Calculated properties

* Mn₂AlGe (No. 107): PET-OMat-S (machine-learned potential) modulus of rigidity (Hill average) 80.46 GPa, Young's modulus (Voigt–Reuss–Hill average) 201.1 GPa, stiffness matrix element C11 258.5 GPa, stiffness matrix element C12 48.85 GPa, stiffness matrix element C13 83.67 GPa, stiffness matrix element C33 256.8 GPa
* SnGe₃Si₂N₈ (No. 160): AFQMC crystal binding energy relative to isolated atoms 4.860 eV per atom
* AgSn₂ (No. 225), -0.8% biaxial strain in the (111) plane: vdW-DF (remark: doubtful) N(E) within ~0.2 eV of EF 0.577 states/eV per atom, mean magnitude of the group velocity on the Fermi surface 9.563 10⁵ m/s
* KLiNb₂O₆ (No. 160): M11-L harmonic average of the effective mass of holes over crystal directions 1.711 m₀
* Ag₂CaSnS₄ (No. 121): PBEsol calculated Eg (direct) 0.950 eV
* B₃P₂Sb (No. 156), +1.5% biaxial strain in the (0001) plane: r2SCAN lattice parameter a 3.434 angstrom, c 8.294 angstrom, ρ 4.239 g/cm3, nearest-neighbor distance averaged over all atoms 2.003 angstrom, minimum distance from Sb to its nearest neighbors 2.168 angstrom, largest Sb–ligand distance in the first coordination shell 2.295 angstrom
* scandium(III) selenide (No. 71): PBEsol volume per atom 23 Å3/atom
* Mg₃SSeTe (No. 8): PBEsol static relative permittivity 8
* KRbAg2O4 (Amm2), at 10 GPa: r2SCAN0 calculated E_gap 3.2 eV
* Au3SbSeTe3 (R3m): PBEsol volume per atom 25 Å3/atom
* Ti₂PtCuAl₂ (No. 187): PBEsol N(E) within ~0.2 eV of EF 0.825 states/eV per atom, modulus of rigidity (Hill average) 60.73 GPa, Young's modulus (Voigt–Reuss–Hill average) 160.8 GPa, stiffness matrix element C11 277.6 GPa, stiffness matrix element C12 120.2 GPa, stiffness matrix element C13 99.39 GPa
* Hf₃CN (No. 160): r2SCAN+D3(BJ)-ATM E_f -1.3 eV per atom
* lanthanum digermanide (No. 166): r2SCAN (remark: doubtful: two programs disagree under PBEsol) c 16.50 angstrom
* Li₂VI₃F (No. 71): PBEsol net magnetic moment μ 0.4 μB per atom
* thallium arsenic selenide (No. 160), at 0.5 GPa: OFR2 calculated E_gap 0.5 eV [measured: Tl3AsSe3 (R3m) at ambient pressure: band gap 1.3 eV]
* PdTe2 (Pnnm): PBEsol+DMFT largest long-lived d-shell local moment in the paramagnetic state 0.037 Bohr magnetons, largest equal-time local magnetic moment of any d shell 0.787 Bohr magnetons, mass enhancement m*/m 1.034
* KInSe₂ (No. 164): PET-OMAD-S (machine-learned potential) (remark: without LO-TO splitting) highest optical phonon frequency at Γ 195 1/cm
* In₂Al₂PAs₃ (No. 115): r2SCAN E_f -0.5 eV per atom
* ruthenium, -1.5% uniaxial strain along [11-20]: EAM (force field) (remark: without LO-TO splitting) highest optical phonon frequency at Γ 320 1/cm
* ScSnTe (No. 129): r2SCAN-L E_f -0.8 eV per atom
* LaYCu2O2Te2 (P4mm): PBEsol volume per atom 19 Å3/atom
* SrLa₂SnO₆ (No. 146): r2SCAN+rVV10 E_f -3.1 eV per atom
* FrCsPb₂F₆ (No. 225), -0.8% biaxial strain in the (111) plane: PET-MAD-S 1.6 (machine-learned potential) volume per atom 23 Å3/atom
* TaTiMoS₆ (No. 156): r2SCAN+rVV10 E_f -1.2 eV per atom